low-density a-InGaZnO4 (ρ = 5.53 g/cm³), In atom (bonded to 5 O at 2.07 to 2.28 Å), pristine, quenched model 8 by HSE06 on r2SCAN geometries (remark: such values missed their lab check, which had only other elements; a learned potential made the glass) -> ¹¹⁵In nuclear quadrupole coupling constant (C_Q) -268 MHz
free-standing (001) slab of polar orthorhombic (Pca21) HfO2 with 8 cation layers, bare slab, polar direction along c, face labels follow the polarization of the bulk-truncated structure by r2SCAN+rVV10 (remark: not checked against measurements; the film left that phase as it relaxed, and what it became depends on the search) -> effective coordination number in cation layer 7, counted from the positively polarized surface 6.4, effective coordination number in cation layer 8, counted from the positively polarized surface 4.9
outward hopping of H at the Al termination of RuAl(100), the most weakly bound atom of an adsorbed layer of 9.8 H atoms/nm² (7 per cell), with the others left on the surface, from its most stable site up to 2.15 Å deep to that on the surface, no tunneling by rev-vdW-DF2 + harmonic transition-state theory (remark: not checked against measurements) -> base-10 logarithm of the rate constant in s⁻¹ at 200 °C 11.2, base-10 logarithm of the rate constant in s⁻¹ at 300 °C 11.5, base-10 logarithm of the rate constant in s⁻¹ at 400 °C 11.8
H_i defect in amorphous In-Ga oxide, cation ratio In:Ga = 3:1, sample #6, 180 atoms by HSE06 (remark: a learned potential made the glass; not checked against measurements; the RPA puts such levels lower in energy) -> +1/-1 charge-state transition level measured downward from the CBM (each charge at its preferred site, non-hydride configurations excluded at -1) -1.00 eV, Ec − E(+1/-1), lowest-energy site for each charge state -0.71 eV
cubic silicon (space group Fd-3m), decohesion between adjacent (110) planes, cleaved between atomic layers spaced 1.92 Å apart by PBEsol on rescaled r2SCAN geometries (remark: not checked against measurements) -> ideal work of separation to form two surfaces relaxed with (1×1) periodicity 3.22 J m⁻², unrelaxed work of separation (both surfaces combined) 3.89 J m⁻², rigid-block cohesive strength estimated at the separation of maximum traction in r2SCAN 24.4 GPa
amorphous GaF3, reaction Ga(acac)* + F* + Sn(acac)2(g) → Ga(acac)2* + SnF(acac)(g) at a top Ga atom (originally bonded to 5 F), 1.39 nm² cell by RPBE//r2SCAN+rVV10 (remark: not checked against measurements; a state may be metastable; one site of one small amorphous model) -> energy of reaction for ligand uptake 0.59 eV
Mo(CH2CHCH2)4* fragmentation step giving Mo(CH2CHCH2)3* + CH2CHCH2* on an Mo(110) slab by optB88-vdW//rev-vdW-DF2 (remark: the same calculation in rev-vdW-DF2 missed its lab check) -> forward activation barrier from the adsorbed reactant 0.55 eV, ETS − E(gas-phase reactant) -1.61 eV
ceria (CeO2) (space group Fm-3m), N replacing O (NO) by G0W0@r2SCAN + r2SCAN relaxation energies (remark: r2SCAN misplaces the host's 4f levels; an unsure finite-size correction; the host's gap may be too narrow; not converged with the cell's size; not checked against measurements) -> (5+/4+) thermodynamic transition level above the valence band edge 1.12 eV
gaseous SnEt2Cl, name: chlorodiethyltin by ωB97M-V//ωB97X-D3(BJ) -> ΔE_relax (cation, neutral geometry → cation geometry) -0.95 eV, energy of the relaxed anion relative to the anion at the neutral geometry -0.61 eV
CH3C(CH2)(CH3)N adsorbed on Si-terminated TaSi2(10-12) by optB88-vdW//rev-vdW-DF2 (remark: the same calculation in rev-vdW-DF2 missed its lab check) -> E_form (ref. CH4(g), NH3(g), H2(g)) 1.45 eV
amorphous In-Ga-Zn-O (In:Ga:Zn = 1:2:1), H atom (neighbours Zn at 1.60 Å (which has 4 O); nearest O at 2.30 and 2.45 Å) at interstitial H (charge 0; as H on metal; nearest metals Zn at 1.6 Å, Ga at 2.6 Å, Zn at 3.2 Å, Ga at 3.4 Å and In at 3.4 Å) by LAK on r2SCAN geometries (remark: a learned potential made the glass; the structure isn't a minimum in HSE06; this form is never the stable one in HSE06) -> site-projected s spin magnetisation (PAW sphere) 0.198 electrons
hexagonal Al3Y (space group P6_3/mmc), Y-rich by 0.2 at.% by RPBE + dilute-defect thermodynamics (remark: the same calculation in r2SCAN missed its lab check on diffusion in compounds) -> effective activation energy for Al-vacancy-mediated diffusion in the basal plane at 300 °C (formation + migration) 2.62 eV, effective activation energy for diffusion in the basal plane via the Al antisite-vacancy pair at 300 °C (formation + migration) 10.13 eV, effective activation energy for diffusion in the basal plane via the Y antisite-vacancy pair at 300 °C (formation + migration) 2.25 eV, Ea,eff(Al_i, basal, 300 °C), formation + migration 3.76 eV
orthorhombic hafnium disilicide (space group Cmcm), Si monovacancy (VSi), 4c Si position, closest atom Si at 2.58 Å by PBEsol + defect scattering theory (remark: not checked against measurements) -> average residual resistivity per at.% over crystal directions, dilute limit 38.5 μΩ cm per at.%
initially clean β-Si3N4(10-10) surface after adsorption of 0.8 HCl molecules per nm², reaction HCl(g) → HCl(surface, split or whole), cell area 1.32 nm² by RPBE//r2SCAN+rVV10 (remark: not checked against measurements; a rebuilt layer, which a real surface needn't reach) -> average reaction energy from zero to this coverage -3.63 eV
gas-phase reaction Ru(dmpd)2 + Si(OH)4 → Ru(OSi(OH)3)(dmpd) + Hdmpd, second reactant: a molecular model of a silanol, in a model with no Si-H; surface modeled: silica; Hdmpd: 2,4-dimethyl-1,3-pentadiene, dmpd: 2,4-dimethylpentadienyl by PW6B95-D3(BJ)//ωB97X-D3(BJ) (remark: not checked against measurements; the new group bends back onto the metal, which a surface may not allow) -> enthalpy of reaction at 298 K 111.5 kJ/mol
α-quartz silica (space group P3_221), Re replacing Si (ReSi), total magnetization (μB): 1 for q = +2, 2 for q = +1 by HISS (remark: such values missed their lab check) -> ΔE_rel at q = +2, initial geometry q = +1 1.33 eV, SHR in charge state +2, from the geometry of charge state +1 30, effective vibrational energy ħΩ of the charge +2 state along the +2/+1 configuration coordinate 37 meV, ΔE_rel at q = +1, initial geometry q = +2 1.36 eV, SHR in charge state +1, from the geometry of charge state +2 28, effective vibrational energy ħΩ of the charge +1 state along the +2/+1 configuration coordinate 41 meV